Simulation summary

α-Si$_{3}$N$_{4}$, $\mathrm{Pt_{i}}$ center | HSE06 hybrid DFT | r$_{min}$(Pt–N), charge state q = +2 2.12 Å | r$_{min}$(Pt–N), charge state q = +1 2.16 Å | r$_{min}$(Pt–N), charge state q = 0 2.14 Å | r$_{min}$(Pt–Si), charge state q = -2 2.34 Å | r$_{min}$(Pt–Si), charge state q = -4 2.35 Å
a-InGaZnO$_{4}$ at a low density of 5.24 g/cm³, Ga atom (neighbours O at 1.80, 1.86 and 1.88 Å; H at 1.64 Å; nearest metal Zn at 2.98 Å; 1.64 Å from the defect) at an O vacancy holding two H (charge 0; as two H on metals; the missing O was bonded to 2 Ga and 1 Zn; nearest metals Ga at 1.7 Å, Ga at 1.9 Å, Zn at 3.4 Å, In at 3.9 Å and Ga at 4.1 Å) | LAK on r2SCAN geometries (remark: such values missed their lab check; a learned potential made the glass) | C_Q (e²qQ/h) of ⁷¹Ga 13.5 MHz | asymmetry parameter η of the electric field gradient tensor 0.87
gas-phase reaction WOF4(OMe2) → WOF4 + Me2O | ωB97M(2)//PBE0-D3(BJ) (remark: this method missed its lab check) | DH_298 (bond dissociation enthalpy) 92.5 kJ mol⁻¹
pair of neutral P and La atoms in vacuum, energy: CM frame, scattering: classical, potential: repulsive part, state: lowest found | scalar-relativistic CCSD(T) (remark: not checked against measurements; less sure, as one determinant describes the pair poorly) | momentum-transfer cross section at 100 eV 4.67 Å² | momentum-transfer cross section at 300 eV 2.74 Å² | momentum-transfer cross section at 1000 eV 1.33 Å²
dried amorphous SiO$_{2}$ substrate with exposed, strained silicon sites and 1.4 × 10¹⁴ free OH groups per cm², Cl atom (bonded to Mo, and to Si of the surface) of intact adsorbed MoOCl4, adsorbate coverage of 0.69 per nm² | HSE06 ΔSCF on r2SCAN+rVV10 geometries (remark: its lab check passed, but had no case like this; one small patch, and a learned potential made the glass; the surface is metastable, as it has a lower form; at best metastable, as a reacted form is lower) | Cl 2p3/2 binding energy (referenced to the vacuum level of the adsorbate-free surface, calibrated to one measured line) 206.34 eV
baddeleyite-type HfO$_{2}$, $\mathrm{As_{Hf}}$ center, M$_{tot}$ = 0 μ_B at q = +1, M$_{tot}$ = 1 μ_B at q = 0 | DD-r2SCAN + one-dimensional multiphonon theory with HSE06 coupling (remark: one charge is never the lowest (negative U); the host also self-traps holes; such values missed their lab check badly, and real capture can be far faster) | direct multiphonon hole capture cross-section at 300 K, charge state 0 1.9e-19 cm²
gas-phase dissociative electron attachment e⁻ + Si(SiMe3)F2 → SiF2⁻ + SiMe3 | B2GP-PLYP-D3(BJ)//ωB97X-D3(BJ) (remark: not checked against measurements) | thermochemical threshold E$_{th}$(0 K) 1.16 eV
amorphous In-Ga-O with In:Ga = 3:1, O atom (bonded to 3 In and 1 Ga; 3.07 Å from the defect) at interstitial H (charge +1; as a hydroxyl; nearest metals In at 2.4 Å, Ga at 2.6 Å, In at 2.7 Å, In at 2.9 Å and Ga at 3.2 Å) | HSE06 on r2SCAN geometries (remark: such values missed their lab check; a learned potential made the glass) | ¹⁷O quadrupolar coupling constant C_Q 1.17 MHz
gaseous IrMeF, name: fluoro(methyl)iridium | ωB97M-V//ωB97X-D3(BJ) (remark: a ground state's spin is unsure) | spin multiplicity of the ground state 2
O-for-N substitution at the (10-10) 180° domain wall of wurtzite-structure AlN, zigzag IDB* held planar during migration, +2% biaxial strain normal to the polar axis, one defect in charge state +1 per 93 Å² of boundary | LDA on r2SCAN+rVV10 geometries (remark: not checked against measurements) | DW migration barrier, defect-free, same wall area 2.367 eV
CH3CHCH2 adsorbed on Mo(110) | optB88-vdW//rev-vdW-DF2 (remark: the same calculation in rev-vdW-DF2 missed its lab check) | adsorption energy ΔE$_{ads}$ (exothermic negative) -1.62 eV | formation energy ΔE$_{f}$ with respect to gaseous CH$_{4}$ and H$_{2}$ 1.18 eV
gas-phase dissociative electron attachment e⁻ + ZnH(hmds) → Zn(hmds)⁻ + H, hmds: bis(trimethylsilyl)amido | B2GP-PLYP-D3(BJ)//ωB97X-D3(BJ) (remark: not checked against measurements) | thermochemical threshold E$_{th}$(0 K) 1.65 eV
gas-phase dissociative electron attachment e⁻ + AlMe(PH3) → Al(PH3) + CH3⁻ | B2GP-PLYP-D3(BJ)//ωB97X-D3(BJ) (remark: not checked against measurements) | thermochemical threshold E$_{th}$(0 K) 2.84 eV
the gas-phase dissociation NbBr5⁺ (rearranged) → NbBr4 + Br⁺ | ωB97M-V//ωB97X-D3(BJ) (remark: not checked against measurements; far from the other functionals) | dissociation energy at 0 K 4.38 eV
dissociation of adsorbed Al(C$_{2}$H$_{5}$)$_{2}$Br into adsorbed Al(C$_{2}$H$_{5}$)Br and C$_{2}$H$_{5}$ on the Al-terminated Al$_{3}$Ti(110) surface | rev-vdW-DF2 (remark: this method missed its lab check; no saddle, as the path falls straight to the products; a reactant or product has no intact minimum) | E$_{max}$ of the proposed path vs. gas-phase reactant -1.44 eV
pair of neutral Ar and Tc atoms in vacuum, lowest-energy state found, with respect to the isolated atoms | scalar-relativistic Hartree-Fock (remark: not checked against measurements) | interaction potential at an internuclear distance of 1.2 Å 57.08 eV | interaction potential at an internuclear distance of 1.3 Å 39.71 eV | interaction potential at an internuclear distance of 1.4 Å 28.08 eV | interaction potential at an internuclear distance of 1.5 Å 20.10 eV | interaction potential at an internuclear distance of 1.6 Å 14.58 eV | interaction potential at an internuclear distance of 1.8 Å 7.479 eV
aqueous-phase OH⁻-induced scission of the silicon–oxygen bond in SiF$_{3}$-OPO(OH)$_{2}$ (a cluster representing phosphorus-doped silica glass), explicit solvation by 3 further H2O, 1 mol dm⁻³ etchant, by an associative mechanism | PBE0-D3(BJ)/SMD//B3LYP-D4 (remark: this method missed its lab check) | activation free energy at 25 °C (largest rise from the reactants or any earlier minimum) 25.7 kJ mol⁻¹ | log10 of the per-bond transition state theory rate in s⁻¹ at 25 °C in 1 M etchant 8.3
unpassivated Ru(0001) surface, reaction SiHMe3 → SiMe3* + H* (dissociative adsorption), slab model with a 1.01 nm² lateral cell | r2SCAN+rVV10 (remark: not checked against measurements) | reaction energy from separated reactants to product -2.14 eV
interstitial sodium impurity in amorphous hydrogenated carbon (a-C:H, 36% H), total charge +1, E$_{F}$ halfway between the band edges, sample mean over cells with the metal at each cell's lowest-energy site | r2SCAN+rVV10 on r2SCAN geometries (remark: not checked against measurements; the glass is a bond-switching model) | E$_{sol}$ (ref. bulk Na) -0.03 eV | solution energy relative to a free sodium atom -1.16 eV
surface dissociation step NH$_{2}$N* + * → NHN* + H* on Hf/N-terminated HfN(100) | harmonic transition-state theory on RPBE//rev-vdW-DF2 (remark: the program warned about an electronic state) | base-10 logarithm of the forward reaction rate constant in s⁻¹ at 200 °C 6.5 | base-10 logarithm of the forward reaction rate constant in s⁻¹ at 300 °C 7.7 | base-10 logarithm of the forward reaction rate constant in s⁻¹ at 400 °C 8.6 | log10 of the reverse rate constant in s⁻¹ at 300 °C, per site at unit coverages 0.0
gas-phase dissociation RhCp(py) → Rh(py) + Cp, py: pyridine | r2SCAN-D4//ωB97X-D3(BJ) (remark: not checked against measurements) | dissociation energy at 0 K 3.84 eV
unsupported 5-cation-layer (111) slab cleaved from ferroelectric o-Hf$_{0.5}$Zr$_{0.5}$O$_{2}$ (Pca21), [001] polar axis, alternating Hf/Zr cation planes, F⁻ adsorption on the positive face and F-for-O substitution on the negative face, 1 of each per 91 Å² (1×2) cell | one-shot HSE06 on r2SCAN+rVV10 orbitals and geometries (remark: not checked against measurements; the k-mesh can miss a band edge) | EA (bulk band edge, positive polar face) 2.14 eV | χ (bulk CBM, P⁻ surface) 2.71 eV
clean (10-10)-oriented GaN surface, C atom (in C2H3O2; bonded to 3 H and C) of reacted acetic acid (split into C2H3O2 (on Ga) and H (on N)), adsorbate coverage of 1.01 per nm² | PBEsol ΔSCF on r2SCAN+rVV10 geometries (remark: not checked against measurements; other products may be lower) | C 1s core-level shift (CLS) from the line of C with bonds to 3 H and to C in gas-phase AcOH -0.93 eV
the reaction W(C2H4)* → W* + C2H4* on W(110) | rev-vdW-DF2 (remark: this method puts whole depositions too far uphill) | energy change of the surface reaction, each species adsorbed on its own -0.11 eV
pair of neutral C and Sc atoms in vacuum, lowest state found, head-on (180° c.m. scattering), c.m. energies | scalar-relativistic PBE0 (remark: not checked against measurements) | minimum internuclear distance at a collision energy of 1000 eV 0.3237 Å | minimum internuclear distance at a collision energy of 3000 eV 0.1955 Å
clean (111) facet of Cu, reaction [CH3S]* + Ru(tmm)(CO)3 → [CH3S]Ru(tmm)(CO)2* + CO (Ru(tmm)(CO)3 = tricarbonyl(trimethylenemethane)ruthenium) at a full inhibitor layer of methanethiol (bound by MeSH → CH3S* + ½ H2; 6.1 per nm²), less one molecule per cell,, 1.48 nm² of surface per supercell | r2SCAN+rVV10 (remark: not checked against measurements; an unconfirmed saddle) | ΔE‡ relative to the separated reactants 0.83 eV | activation energy E$_{a}$ referenced to the adsorbed state 1.65 eV
single Cu adatom on clean Si(100)-p(2×2) with buckled dimers | HSE06//r2SCAN+rVV10 (remark: the same calculation in r2SCAN+rVV10 missed its lab check on barriers; the adatom is metastable, as it's lower once it enters or rearranges the surface; it may sink or react before it hops) | surface migration energy by the hopping mechanism, easiest direction 0.464 eV | adatom migration barrier for hopping in the second most favorable direction 0.956 eV
aqueous cleavage of the Ge-S bond of Ge(OH)3-SGeH3 (a cluster model of sulfur-passivated germanium) by H2O2 (keeping its O-O bond), plus 3 explicit H2O, etchant conc. 1 M, proceeding associatively on a path other than the lowest found | r2SCAN-D4/SMD//B3LYP-D4 (remark: this method missed its lab check) | activation free energy at 25 °C (largest rise from the reactants or any earlier minimum) 86.5 kJ mol⁻¹
a shorted capacitor of tetragonal (P4mm) BaTiO3 (001) between Ru-ended RuAl(001) electrodes, 16 cation planes thick, ending in TiO2 below and BaO above, CsCl-type RuAl strained to fit the film, abrupt single-domain model | RPBE on r2SCAN+rVV10 geometries (remark: not checked against measurements; the electrode is strained by up to 5.9%; carriers spilled into the film in r2SCAN+rVV10, so barriers and fields reflect a pinned band edge, not the interface; such voltages were far off in lab checks, mostly with the wrong sign) | built-in bias V$_{bi}$ (TE minus BE electron barrier, D = 0) -0.41 V
V_O in a-In-Ga-Zn-O (In:Ga:Zn = 2:1:1), 4 sites averaged, 2 In and 1 Ga around the O site, E$_{F}$ at the conduction band minimum, chemical potential referenced to ½O$_{2}$ | HSE06 hybrid DFT (remark: a learned potential made the glass; not checked against measurements) | formation energy of the defect in the +2 charge state 3.45 eV
aqueous reaction of water with the SiGe model cluster GeF$_{3}$-SiH$_{3}$ that breaks the Ge–Si bond, +3 explicit H2O, pure H2O, associative | ωB97M-V/C-PCM//B3LYP-D4 (remark: this method missed its lab check; the change with temperature is unreliable; ωB97M-V's barriers for Ge and SiGe are far above those from measured etch rates) | log10(k$_{Eyring}$/s⁻¹) per bond at 80 °C in pure water -17.0 | log10(k$_{Eyring}$/s⁻¹) per bond at 160 °C in pure water -13.0
Gd-doped polar orthorhombic ZrO$_{2}$ (Pca2₁) with Gd on 6.25% of cation sites and charge-compensating vacancies on 1.56% of O sites, (001) epitaxial film, biaxial strain of +1%, alloy modelled by one Zr$_{30}$Gd$_{2}$O$_{63}$ SQS, spatially uniform switching via a tetragonal structure | r2SCAN+rVV10 | mean anion shift relative to the cation sublattice 0.506 Å | average effective charge carried by an anion during switching -1.95 e